{"compound": "amorphous InGaZnO4 (a-InGaZnO4)", "system": "O atom (bonded to 1 Ga and 2 Zn; 3.26 Å from the defect) at an O vacancy holding one H (charge +1; as H on metal; the missing O was bonded to 2 Ga and 2 Zn; nearest metals Zn at 1.7 Å, Ga at 1.7 Å, Ga at 2.3 Å, Zn at 2.6 Å and Zn at 3.6 Å)", "method": "HSE06 on r2SCAN geometries", "remark": "such values missed their lab check; a learned potential made the glass", "¹⁷O quadrupolar coupling constant C_Q [MHz]": 5.62}
{"compound": "amorphous ternary oxide containing indium and gallium in a mole ratio of 3 to 1", "system": "O atom (bonded to 4 In; 2.83 Å from the defect) at an O vacancy holding two H (charge 0; as two H on metals; the missing O was bonded to 3 In; nearest metals In at 1.9 Å, In at 2.1 Å, In at 2.1 Å, In at 3.7 Å and In at 3.7 Å)", "method": "DFT (r2SCAN)", "remark": "such values missed their lab check; a learned potential made the glass", "¹⁷O quadrupolar coupling constant C_Q [MHz]": 3.69, "quadrupolar asymmetry": 0.23}